| Compound | System | Method | Remark | Initial-state Zn 1s core-level binding energy shift relative to the Zn average in the defect-free film [eV] | ΔEB(Zn 1s, initial state) with respect to the same site in the defect-free cell [eV] |
|---|---|---|---|---|---|
| InGaZnO4 (amorphous, quench rate = 3 K/ps) | Zn atom (bonded to 4 O; 2.46 Å from the defect) at interstitial H (charge -1; as a hydroxyl; nearest metals Ga at 2.4 Å, Zn at 2.5 Å, Zn at 2.9 Å, Zn at 2.9 Å and Ga at 3.1 Å) | r²SCAN | not checked against measurements; a learned potential made the glass; metals trap two of the electrons, and in HSE06 such forms are almost never as stable as charge +1; without the cell's charged background, about 0.2 eV higher per unit of positive charge; with the core hole its sign may differ | -0.20 | -0.16 |
| indium zinc oxide (amorphous, 1 In per 3 Zn) | Zn atom (bonded to 4 O; 3.31 Å from the defect) at interstitial H (charge -1; as a hydroxyl; nearest metals Zn at 2.3 Å, Zn at 2.5 Å, Zn at 2.6 Å, In at 2.7 Å and Zn at 3.0 Å) | r²SCAN | not checked against measurements; a learned potential made the glass; it may ionize in a larger cell; metals trap two of the electrons, and in HSE06 such forms are almost never as stable as charge +1; without the cell's charged background, about 0.2 eV higher per unit of positive charge; with the core hole its sign may differ | 0.31 | 0.00 |
| gallium zinc oxide (amorphous, 1 Ga per 1 Zn) | Zn atom (bonded to 4 O; 3.65 Å from the defect) at an O vacancy holding one H (charge -1; as H on metal; the missing O was bonded to 2 Ga and 2 Zn; nearest metals Ga at 1.5 Å, Ga at 1.6 Å, Zn at 1.9 Å, Zn at 2.4 Å and Zn at 2.9 Å) | r²SCAN | not checked against measurements; a learned potential made the glass; metals trap two of the electrons, and in HSE06 such forms are almost never as stable as charge +1; without the cell's charged background, about 0.2 eV higher per unit of positive charge; with the core hole its sign may differ | -0.11 | 0.22 |
| amorphous In-Ga-Zn-O (In:Ga:Zn = 1:3:6) | Zn atom (bonded to 3 O and 1 H; to 4 O without the defect; 1.69 Å from the defect) at interstitial H (charge -1; as H on metal; nearest metals Zn at 1.6 Å, Zn at 1.7 Å, Ga at 2.3 Å, Zn at 2.9 Å and Zn at 3.0 Å) | r²SCAN | not checked against measurements; a learned potential made the glass; usually not the lowest form at this charge; without the cell's charged background, about 0.2 eV higher per unit of positive charge; with the core hole its sign may differ | 0.15 | 0.26 |
| amorphous In-Ga-Zn-O (In:Ga:Zn = 1:1:2) | Zn atom (bonded to 4 O; 2.95 Å from the defect) at an O vacancy holding two H (charge 0; as two H on metals; the missing O was bonded to 2 In and 2 Zn; nearest metals Zn at 1.8 Å, In at 2.2 Å, In at 2.4 Å, Zn at 3.0 Å and Ga at 3.4 Å) | r²SCAN | not checked against measurements; a learned potential made the glass; with the core hole its sign may differ | 0.34 | 0.30 |